First-principles data

ScInSe$_{2}$ (No. 166) (temperature: 300, bands: hse06, carriers: electrons, doping: 19) was studied in r2SCAN's bands fitted to HSE06's (with spin-orbit coupling), where its SOC-included HSE06 gap of the input bands equals 0.44 eV.

Within r2SCAN's bands fitted to HSE06's (with spin-orbit coupling), TlInSeS (R3m) (temperature: 300, bands: hse06, carriers: electrons, doping: 19) is found to have a SOC-included HSE06 gap of the input bands of 0.63 eV.

BiGeTe$_{3}$ (No. 36) (temperature: 900, bands: hse06, carriers: holes, doping: 19) was studied in r2SCAN's bands fitted to HSE06's (with spin-orbit coupling), where its SOC-included HSE06 gap of the input bands equals 0.20 eV.

Au$_{3}$TaTe$_{4}$ (No. 215) (temperature: 600, bands: hse06, carriers: holes, doping: 19) was studied in r2SCAN's bands fitted to HSE06's (with spin-orbit coupling), where its SOC-included HSE06 gap of the input bands equals 1.66 eV.

Within r2SCAN's bands fitted to HSE06's (with spin-orbit coupling), Ag$_{2}$Au$_{2}$SiSe$_{4}$ (No. 5) (temperature: 900, bands: hse06, carriers: holes, doping: 19) is found to have a SOC-included HSE06 gap of the input bands of 0.85 eV.

CaSc$_{2}$Se$_{4}$ (No. 10) was studied in r2SCAN's bands fitted to HSE06's (with spin-orbit coupling), where its SOC-included HSE06 gap of the input bands equals 1.42 eV.

KLi$_{4}$Mg$_{2}$Bi$_{2}$Sb (No. 160) (temperature: 600, bands: hse06, carriers: electrons, doping: 19) was studied in r2SCAN's bands fitted to HSE06's (with spin-orbit coupling), where its SOC-included HSE06 gap of the input bands equals 0.87 eV.

chalcopyrite AgInTe$_{2}$ (temperature: 900, bands: hse06, carriers: holes, doping: 19) was studied in r2SCAN's bands fitted to HSE06's (with spin-orbit coupling), where its SOC-included HSE06 gap of the input bands equals 0.79 eV.

HgAs$_{2}$ (No. 92) (temperature: 600, bands: hse06, carriers: electrons, doping: 19) was studied in r2SCAN's bands fitted to HSE06's (with spin-orbit coupling), where its SOC-included HSE06 gap of the input bands equals 0.68 eV.

BeGeSb$_{2}$ (No. 122) was studied in r2SCAN's bands fitted to HSE06's (with spin-orbit coupling), where its SOC-included HSE06 gap of the input bands equals 0.36 eV.

Within r2SCAN's bands fitted to HSE06's (with spin-orbit coupling), Cu$_{2}$HgO$_{2}$ (No. 92) (temperature: 600, bands: hse06, carriers: holes, doping: 19) is found to have a SOC-included HSE06 gap of the input bands of 1.34 eV.

Within r2SCAN's bands fitted to HSE06's (with spin-orbit coupling), BiRhTe (No. 198) (temperature: 600, bands: hse06, carriers: electrons, doping: 19) is found to have a SOC-included HSE06 gap of the input bands of 0.27 eV.

Cu$_{2}$ZnSiSe$_{2}$S$_{2}$ (No. 5) was studied in r2SCAN's bands fitted to HSE06's (with spin-orbit coupling), where its SOC-included HSE06 gap of the input bands equals 2.03 eV.

Within r2SCAN's bands fitted to HSE06's (with spin-orbit coupling), cubic antiperovskite Na$_{3}$HTe (temperature: 900, bands: hse06, carriers: holes, doping: 19) is found to have a SOC-included HSE06 gap of the input bands of 3.49 eV.

PdSeS (No. 19) (temperature: 900, bands: hse06, carriers: electrons, doping: 19) was studied in r2SCAN's bands fitted to HSE06's (with spin-orbit coupling), where its SOC-included HSE06 gap of the input bands equals 0.81 eV.

Within r2SCAN's bands fitted to HSE06's (with spin-orbit coupling), CdAs (No. 61) (temperature: 900, bands: hse06, carriers: electrons, doping: 19) is found to have a SOC-included HSE06 gap of the input bands of 0.64 eV.